Simulation summary

Formula & Space group & System & Theory & Remark & Result \\
\hline
PbAt$_{2}$ & P6$_{3}$mc & two-dimensional crystal, 1 ML & DFT-PBEsol & doubtful: it includes the strain energy of another functional's geometry & ΔE$_{f}$ -0.64 eV atom⁻¹ \\
Si$_{3}$C$_{4}$ & Imm2 & N-for-C substitution (site 6 of 8), doped with 12.5% nitrogen & hybrid DFT (HSE06) & - & electronic density of states near the Fermi level (within about 0.4 eV) 0.038 states/eV per atom \\
NbRh$_{5}$Si & P4/mmm & Ir-for-Rh substitution (11-fold site), site fraction 1/20 & hybrid DFT (HSE06) & doubtful: it includes the strain energy of another functional's geometry & energy of substitution 0.12 eV \\
Hf5Ir3 & P63/mcm & - & MN12-L & - & electronic density of states near the Fermi level (within about 0.4 eV) 0.825 states/eV per atom \\